Computed values

Within PBEsol, CdSSe4 (space group Pmn21, No. 31) is found to have a density of 3.904 g/cm³, a mean distance to the nearest neighbour of 2.354 Å, a lattice constant a of 7.586 Å, a lattice constant b of 7.406 Å, a lattice constant c of 6.970 Å and a mean distance from the Se site to its first shell of neighbours of 2.327 Å. Within PET-OMAD-S (machine-learned potential), Hg3SeTe2 (space group P3m1, No. 156) is found to have an elastic constant C44 of 10.13 GPa, a Poisson's ratio (Hill average) of 0.373, a longitudinal speed of sound in a polycrystal of 2.719 km/s, a transverse speed of sound in a polycrystal of 1.223 km/s and an elastic Debye temperature of 128.4 K. InGaPAs (space group R3m, No. 160) (+2.4% biaxial strain in the (0001) plane) was studied in r2SCAN, where its energy relative to the unstrained cell equals 12.55 meV/atom and its mean in-plane stress, positive in tension equals 3.309 GPa. Within HSE06@PBE, Mg3Zn3S5Se (space group P3m1, No. 156) (-2.25% uniaxial strain along [11-20], other dimensions held) is found to have a calculated band gap of 2.9 eV. Within Tersoff (force field), GeSi3 (space group Cm, No. 8) (-0.75% uniaxial strain along [100]) is found to have a volume of 21 Å³/atom. Within MACE-MPA-0 (machine-learned potential), L12 Ag3Au is found to have a formation energy of 0.0 eV/atom. Within PBE, PbHfO3 (space group P4mm, No. 99) is found to have a density of 9.838 g/cm³, a mean distance to the nearest neighbour of 2.159 Å, a lattice constant a of 4.158 Å, a lattice constant c of 4.234 Å and a shortest distance from Pb to another atom of 2.599 Å. Within GFN1-xTB (tight binding), Ga3AlP3As (space group Cm) (-3% uniaxial strain along [010]) is found to have a volume of 22 Å³/atom.